MoS5SeW2, neutral S-on-W antisite (next to 5 S and 1 Se) in a sheet, 27-atom supercell, referenced to the pure elements
functional: DFT-PBE
ΔEf: 5.75 eV

FeSi-type RuSi in P213, neutral Si-on-Ru antisite, 32-atom cell, Si-rich
functional: DFT-r2SCAN
remark: doubtful: it includes the strain energy of another functional's geometry
ΔEf: 1.15 eV

ordered Hf0.5Zr0.5W2 in F-43m, no. 216, neutral vacant W site, 24-atom supercell, referenced to the pure elements
functional: SevenNet-0 (machine-learned potential)
ΔEf: 2.80 eV

As3Ga2In4P3 in Cm, no. 8, neutral Ga-on-In antisite (site 3 of 4), 36-atom supercell, referenced to the pure elements
functional: r2SCAN+SOC
remark: doubtful: it includes the strain energy of another functional's geometry
ΔEf: -0.20 eV

rhombohedral Sb in R-3m, neutral H interstitial, 32-atom cell, from the pure elements
functional: DFT (LDA)
remark: doubtful: it includes the strain energy of another functional's geometry
ΔEf: 0.83 eV

Al2GaInO6 in Cm, no. 8, neutral vacant O site (next to 2 Al, 1 Ga and 1 In), 30-atom supercell, referenced to the pure elements
functional: DFT-PBE
ΔEf: 4.20 eV

MgZn4O5 in R-3m, neutral O vacancy (site 1 of 3), 40-atom cell, from the pure elements
functional: DFT-r2SCAN
ΔEf: 5.79 eV

rhombohedral Sb2Se3, neutral Se-on-Sb antisite, 35-atom simulation cell, Se-rich chemical potentials
functional: r2SCAN+D4
remark: doubtful: it includes the strain energy of another functional's geometry
ΔEf: 1.28 eV

ordered Si2.5Ge0.5C2 in Cm, no. 8, neutral interstitial Cu atom, 30-atom supercell, referenced to the pure elements
functional: WC
remark: doubtful: it includes the strain energy of another functional's geometry
ΔEf: 3.50 eV

AlAsInP in P3m1, no. 156, neutral vacant In site, 36-atom supercell, referenced to the pure elements
functional: optB86b-vdW
remark: doubtful: it includes the strain energy of another functional's geometry
ΔEf: 2.46 eV

BeCdZn2S4 in P3m1, neutral Zn-on-Cd antisite, 32-atom cell, from the pure elements
functional: SevenNet-l3i5 (machine-learned potential)
ΔEf: -0.57 eV

CNTi2 in P-1, no. 2, neutral vacant Ti site (next to 3 C and 3 N), 32-atom supercell, referenced to the pure elements
functional: DFT-PBEsol
ΔEf: 6.04 eV